Calculated properties

Q: What does r²SCAN + one-dimensional multiphonon theory with HSE06 coupling give for an oxygen divacancy (V<sub>O</sub>–V<sub>O</sub>) in low quartz (silicon(IV) oxide) (net magnetization 1 μB (q = +1), 0 μB (q = 0), metastable geometry for q = 0) (remark: one charge is never the lowest (negative U); other routes probably dominate; depends on where the coupling is taken; such values missed their lab check badly, and real capture can be far faster)?
A: The direct nonradiative multiphonon electron capture cross section at T = 300 K, initial charge state +1 is 3.3e-18 cm².

Task: estimate the HSE06 + one-dimensional multiphonon theory result for a B antisite on the N site in h-boron nitride (μ<sub>tot</sub>(q = +1) = 1 μB, μ<sub>tot</sub>(q = 0) = 0 μB) (remark: one vibration describes it poorly; depends on where the coupling is taken; such values missed their lab check badly, and real capture can be far faster).
Answer: direct multiphonon hole capture cross-section at 300 K, charge state 0 8.1e-15 cm², direct multiphonon hole capture cross-section at 150 K, charge state 0 1.3e-14 cm², direct multiphonon hole capture cross-section at 450 K, charge state 0 5.9e-15 cm², hole trapping coefficient at 300 K via direct multiphonon emission, trap charge state 0 prior to capture 6.1e-08 cm³/s and apparent activation energy E<sub>σ</sub> for hole capture at charge 0, from the cross-section near 300 K -0.02 eV

Task: estimate the DD-r²SCAN + one-dimensional multiphonon theory with HSE06 coupling result for the H–Ti complex (H<sub>i</sub>–Ti<sub>Hf</sub>) in monoclinic hafnium(IV) oxide (net magnetization 0 μB (q = -1), 1 μB (q = -2), metastable geometry for q = -1) (remark: one charge is never the lowest (negative U); the pair isn't bound at some charges; depends on where the coupling is taken; such values missed their lab check badly, and real capture can be far faster).
Answer: direct nonradiative multiphonon electron capture cross section at T = 300 K, initial charge state -1 2.5e-20 cm²

Q: What does DD-r²SCAN + one-dimensional multiphonon theory with HSE06 coupling give for Ti-site Cu in anatase titanium(IV) oxide (μ<sub>tot</sub>(q = -1) = 2 μB, μ<sub>tot</sub>(q = -2) = 1 μB) (remark: the carrier changes its orbital on the way; the host also self-traps holes; from an extrapolated curve; other routes probably dominate; such values missed their lab check badly, and real capture can be far faster)?
A: The direct multiphonon hole capture cross-section at 300 K, charge state -2 is 3.3e-20 cm².

Task: estimate the DD-r²SCAN + one-dimensional multiphonon theory with HSE06 coupling result for La-site Fe in hexagonal lanthanum sesquioxide (μ<sub>tot</sub>(q = -1) = 4 μB, μ<sub>tot</sub>(q = -2) = 3 μB) (remark: it has rearranged away from the named sites; a real capture probably passes through an excited state; one vibration describes it poorly; from an extrapolated curve; such values missed their lab check badly, and real capture can be far faster).
Answer: direct nonradiative multiphonon electron capture cross section at T = 300 K, initial charge state -1 6.9e-17 cm²

Task: estimate the HISS + one-dimensional multiphonon theory with HSE06 coupling result for C on O's site in α-Al2O3 (R-3c) (net spin 0 μB at charge +4 and 1 μB at charge +3) (remark: it has rearranged away from the named sites; the same atoms are lower as another defect; an unsure charge correction; the repulsion is overstated; such values missed their lab check badly, and real capture can be far faster).
Answer: direct multiphonon hole capture cross-section at 300 K, charge state +3 3.8e-22 cm²

Task: estimate the HSE06 + one-dimensional multiphonon theory result for Ti-site Au in tetragonal strontium titanium trioxide (I4/mcm, No. 140) (μ<sub>tot</sub>(q = -1) = 0 μB, μ<sub>tot</sub>(q = -2) = 1 μB) (remark: one charge is never the lowest (negative U); depends on the cell's size; may include a distortion of the host itself; from an extrapolated curve; other routes probably dominate; such values missed their lab check badly, and real capture can be far faster).
Answer: direct multiphonon hole capture cross-section at 300 K, charge state -2 1.6e-18 cm², direct multiphonon hole capture cross-section at 150 K, charge state -2 1e-18 cm², direct multiphonon hole capture cross-section at 450 K, charge state -2 3.8e-18 cm², hole trapping coefficient at 300 K via direct multiphonon emission, trap charge state -2 prior to capture 1e-11 cm³/s and apparent activation energy E<sub>σ</sub> for hole capture at charge -2, from the cross-section near 300 K 0.04 eV

Task: estimate the r²SCAN + one-dimensional multiphonon theory with HSE06 coupling result for Zr-site Pt in monoclinic zirconium(IV) oxide (net magnetization 1 μB (q = -1), 0 μB (q = -2), metastable geometry for q = -2) (remark: one charge is never the lowest (negative U); depends on where the coupling is taken; such values missed their lab check badly, and real capture can be far faster).
Answer: direct nonradiative multiphonon electron capture cross section at T = 300 K, initial charge state -1 3.5e-17 cm²

Q: What does r²SCAN + one-dimensional multiphonon theory with HSE06 coupling give for interstitial Rh in zinc-blende gallium monoarsenide (μ<sub>tot</sub>(q = +1) = 2 μB, μ<sub>tot</sub>(q = 0) = 1 μB) (remark: from an extrapolated curve; other routes probably dominate; such values missed their lab check badly, and real capture can be far faster)?
A: The direct multiphonon hole capture cross-section at 300 K, charge state 0 is 9.6e-17 cm².

Task: estimate the DD-r²SCAN + one-dimensional multiphonon theory with HSE06 coupling result for Zn-site Ir in B4 zinc monoxide (μ<sub>tot</sub>(q = +2) = 1 μB, μ<sub>tot</sub>(q = +1) = 2 μB) (remark: from an extrapolated curve; such values missed their lab check badly, and real capture can be far faster).
Answer: direct nonradiative multiphonon electron capture cross section at T = 300 K, initial charge state +2 4.3e-14 cm²

Q: What does HSE06 + one-dimensional multiphonon theory give for C on N's site next to a vacancy of N in beta-Si3N4 (P63/m) (on the N site with 3 Si neighbours at a mean 1.73 Å and the N site with 3 Si neighbours at a mean 1.74 Å, net spin 0 μB at charge +2 and 1 μB at charge +1, in a metastable form at charge +1) (remark: one charge is never the lowest (negative U); such values missed their lab check badly, and real capture can be far faster)?
A: The direct multiphonon hole capture cross-section at 300 K, charge state +1 is 4.9e-18 cm², the direct multiphonon hole capture cross-section at 150 K, charge state +1 is 4e-19 cm², the direct multiphonon hole capture cross-section at 450 K, charge state +1 is 1.5e-17 cm², the hole trapping coefficient at 300 K via direct multiphonon emission, trap charge state +1 prior to capture is 5.7e-11 cm³/s and the apparent activation energy E<sub>σ</sub> for hole capture at charge +1, from the cross-section near 300 K is 0.08 eV.

Task: estimate the HSE06 + one-dimensional multiphonon theory result for Zn-site Co in zinc-blende ZnS (μ<sub>tot</sub>(q = 0) = 3 μB, μ<sub>tot</sub>(q = -1) = 2 μB) (remark: such values missed their lab check badly, and real capture can be far faster).
Answer: direct nonradiative multiphonon electron capture cross section at T = 300 K, initial charge state 0 2.9e-15 cm², direct nonradiative multiphonon electron capture cross section at T = 150 K, initial charge state 0 4e-15 cm², direct nonradiative multiphonon electron capture cross section at T = 450 K, initial charge state 0 2.2e-15 cm², direct multiphonon rate coefficient for electron capture at T = 300 K into the defect with initial charge q = 0 7.6e-08 cm³/s and activation energy of the electron capture cross-section near 300 K, charge state 0 -0.01 eV